* In-doped Si$_3$Ge (P-4m2, 0.521% of Si sites substituted, 1.9×10²⁰ cm⁻³), ordered alloy, charge-neutral dopants repeated periodically, Si_2Ge_2-coordinated site, cell at the pristine-host r2SCAN lattice, site symmetry mm2 (C2v), spin-orbit omitted: TASK on r2SCAN geometries (remark: not checked against measurements; another form is close in energy, and other methods may prefer it) spectral weight kept by the unfolded band (at the Fermi surface) 64 %, share of the band on In (at the Fermi surface) 5.1 %, share of the band on the replaced atom before doping (at the Fermi surface) 0.3 %
* F-43m CdTe containing 9.0×10²⁰ cm⁻³ of Sb_Te defects (6.25% of Te sites), periodic impurity array (q = 0), undoped r2SCAN+rVV10 latt. params., w/o SOC: HSE06 on r2SCAN geometries (remark: not checked against measurements) spectral weight kept by the unfolded band (at the Fermi surface) 64 %, share of the band on Sb (at the Fermi surface) 22 %, share of the band on the replaced atom before doping (at the Fermi surface) 5.3 %